Simulation summary

| Compound | Case | Theory | Remark | Result |
|---|---|---|---|---|
| amorphous InGaZnO4 of low density (5.53 g/cm³) | O atom (bonded to 2 In and 2 Zn; 3.37 Å from the defect) at an O vacancy (charge +2; the missing O was bonded to 3 In and 1 Ga; nearest metals In at 1.7 Å, Ga at 2.5 Å, In at 2.5 Å, In at 2.6 Å and Zn at 3.0 Å) | LAK on r²SCAN geometries | such values missed their lab check; a learned potential made the glass; includes a lasting rearrangement of the glass; the sign means little, as η is near 1 | oxygen-17 quadrupolar coupling C_Q 2.22 MHz |
| amorphous oxide with a metal composition of In:Ga:Zn = 2:1:1 | O atom (bonded to 3 In and 1 Ga at 1.85 to 2.33 Å), undefected host, quenched structure no. 5 | r²SCAN with semicore states | such values missed their lab check; a learned potential made the glass | oxygen-17 quadrupolar coupling C_Q -3.42 MHz |
| amorphous oxide with a metal composition of In:Ga:Zn = 2:1:2 | O atom (bonded to 2 In and 1 Ga; to 2 In, 1 Ga and 1 Zn without the defect; 2.76 Å from the defect) at an O vacancy (charge 0; the missing O was bonded to 3 In and 1 Ga; nearest metals Ga at 1.8 Å, In at 2.0 Å, In at 2.4 Å, In at 2.5 Å and Ga at 3.5 Å) | r²SCAN | such values missed their lab check; a learned potential made the glass | oxygen-17 quadrupolar coupling C_Q 3.48 MHz; η_Q 0.73 |
| amorphous In-Ga oxide (In:Ga = 3:1) | O atom (bonded to 4 In at 2.14 to 2.21 Å), defect-free, quenched sample 2 | LAK on r²SCAN geometries | such values missed their lab check; a learned potential made the glass; the sign means little, as η is near 1 | oxygen-17 quadrupolar coupling C_Q 1.98 MHz |
| amorphous oxide with a metal composition of In:Ga:Zn = 3:1:2 | O atom (bonded to 2 In and 1 Ga; 3.99 Å from the defect) at interstitial H (charge +1; as a hydroxyl; nearest metals Zn at 2.3 Å, Ga at 2.4 Å, Zn at 2.7 Å, In at 2.8 Å and Ga at 2.9 Å) | r²SCAN | such values missed their lab check; a learned potential made the glass | oxygen-17 quadrupolar coupling C_Q 5.41 MHz; η_Q 0.35 |
| amorphous In-Zn-O with In:Zn = 1:3 | O atom (bonded to 4 Zn; 3.43 Å from the defect) at an O vacancy holding one H (charge +1; as H on metal; the missing O was bonded to 1 In and 3 Zn; nearest metals Zn at 1.9 Å, In at 2.1 Å, Zn at 2.3 Å, Zn at 2.8 Å and Zn at 3.2 Å) | r²SCAN | such values missed their lab check; a learned potential made the glass | oxygen-17 quadrupolar coupling C_Q -1.76 MHz; η_Q 0.80 |
| amorphous In-Ga-Zn oxide (In:Ga:Zn = 10:1:1) | O atom (bonded to 2 In and 1 Ga at 1.89 to 2.12 Å), defect-free, quenched sample 3 | LAK on r²SCAN geometries | such values missed their lab check; a learned potential made the glass | oxygen-17 quadrupolar coupling C_Q 4.17 MHz |
| amorphous In-Ga-Zn oxide (In:Ga:Zn = 2:2:1) | O atom (bonded to 1 In and 2 Ga; 2.54 Å from the defect) at interstitial H (charge -1; as a hydroxyl; nearest metals In at 2.6 Å, In at 2.6 Å, In at 2.8 Å, Zn at 3.1 Å and In at 3.2 Å) | r²SCAN | such values missed their lab check; a learned potential made the glass; metals trap two of the electrons, and in HSE06 such forms are almost never as stable as charge +1; includes a lasting rearrangement of the glass | oxygen-17 quadrupolar coupling C_Q 4.93 MHz; η_Q 0.47 |